At the DFT-LDA level, the Hf1 Sn1 Zr1(100) surface (P4/nmm) (10.2 Å thick) shows a work function of 4.11 eV.
According to r2SCAN meta-GGA, the (010) surface of HfTiSi (Pnma) (3.6 Å film) has a work function of 3.48 eV.
At the TASK level, a (110) film of Ta3W (about 9 Å thick, with Re for the outermost W) shows a work function of 4.45 eV.
At the GGA-PBEsol level, the (10-10) surface of Sc3Ga4Ge2 (P-62m) (5.9 Å film) shows a work function of 3.56 eV.
At the LDA+SOC level, the In1 Sn2(001) surface (I4/mmm) (14.7 Å thick) shows a work function of 4.28 eV.
At the HSE06 hybrid DFT level, a neutral rhodium vacancy defect in a sheet of Nb2 Rh1 S6 (calculated in a cell of 45 atoms) shows a work function of 6.37 eV.
According to MS0, the Ag1 Au6 In3(001) surface (P21/m) (10.1 Å thick) has a work function of 4.33 eV.
Experimentally, PtSi (Pnma) has a work function of 4.97 eV. At the GGA-PBEsol level, the (110) surface of orthorhombic PtSi (Pnma) (7.6 Å film) shows a work function of 4.85 eV.
According to r2SCAN meta-GGA, the (110) surface of BaAu2Si (I41/amd) (9.4 Å film) has a work function of 3.08 eV.
According to r2SCAN meta-GGA, a (100) film of TaNb8 (about 10 Å thick, with Cr for the outermost Nb) (remark: doubtful) has a work function of 3.67 eV.
At the HSE06 hybrid DFT level, a film, in (0001) orientation, of Co2 Ir2 Ru1 (around 10 Å in thickness, indices relative to the ordered structure's axes, outermost Ir exchanged for Ag) (remark: doubtful) shows a work function of 4.38 eV.
According to r2SCAN meta-GGA, the Cu1 Sn1 Zr1(11-20) surface (P-6m2) (8.8 Å thick) has a work function of 4.26 eV.
At the HSE06 hybrid DFT level, the Mo1 Zr5(101) surface (P4/mmm) (6.4 Å thick) shows a work function of 3.40 eV.
According to DFT-LDA, the Mo4 Nb1 W2(110) surface (Fmmm) (3.9 Å thick) has a work function of 4.09 eV.
At the MS0 level, the Au4 Mg3 Y2(10-10) surface (P-3m1) (8.2 Å thick) shows a work function of 3.43 eV.
According to MS-PBEl, the (110) surface of Ta5Ru (P4/mmm) (9.1 Å film) has a work function of 4.54 eV.
At the r2SCAN+rVV10 level, the Co2 Pt1 W1(100) surface (I-4m2) (3.7 Å thick) shows a work function of 4.86 eV.
According to HSE06 hybrid DFT, the (100) surface of Nb8Co (I4/mmm) (9.6 Å film) (remark: doubtful) has a work function of 3.71 eV.
According to DFT-LDA, a two-dimensional structure of titanium(IV) sulfide (P63mc) (1L) (remark: doubtful) has a work function of 5.96 eV.
At the GGA-PBEsol level, the Ag1 In1 Pd2 Sc4(10-10) surface (R-3m) (6.8 Å thick) shows a work function of 3.55 eV.
At the r2SCAN+rVV10 level, the Mn1 Ni1 P1(001) surface (P4/nmm) (11.6 Å thick) shows a work function of 3.72 eV.
According to optPBE-vdW, the Ga2 Pd1 Pt1 Zr2(11-20) surface (P-6m2) (8.9 Å thick) has a work function of 4.69 eV.
According to vdW-DF3-opt1, a neutral antimony vacancy defect in a sheet of Sb1 Se4 Ti1 (calculated in a cell of 36 atoms) has a work function of 5.76 eV.
At the r2SCAN meta-GGA level, the Fe2 Ni2 Pd1 Pt1(101) surface (P4/mmm) (7.7 Å thick) shows a work function of 4.55 eV.
According to GGA-PBEsol, the Co4 Fe1 Ni1(11-20) surface (P3m1) (6.1 Å thick) has a work function of 4.51 eV.
According to DFT-LDA, the Au3 In1 Sn3(10-11) surface (R-3) (13.1 Å thick) has a work function of 4.48 eV.
At the HSE06 hybrid DFT level, the Fe1 Ta4 Zn1(101) surface (P4/mcc) (7.8 Å thick) shows a work function of 4.37 eV.
According to GGA-PBEsol, a film, in (100) orientation, of Al2 Ga1 V5 (t_film ≈ 9 Å, surface ∥ parent {110}_tet, In replacing the outermost Al) has a work function of 4.48 eV.
At the GGA-PBEsol level, the F1 N5 Y6(010) surface (C2/m) (10.3 Å thick) shows a work function of 2.95 eV.
At the r2SCAN meta-GGA level, a film, in (10-10) orientation, of Ga1 La1 Rh1 (around 12 Å in thickness, indices relative to the ordered structure's axes, outermost La exchanged for Y) shows a work function of 3.06 eV.
According to r2SCAN meta-GGA, the (110) surface of MgPtPdGe (F-43m) (6.6 Å film) has a work function of 4.43 eV.
At the r2SCAN+D3(BJ) level, the Ge3 Si3 Ta2 W1(001) surface (C2) (13.2 Å thick) shows a work function of 4.16 eV.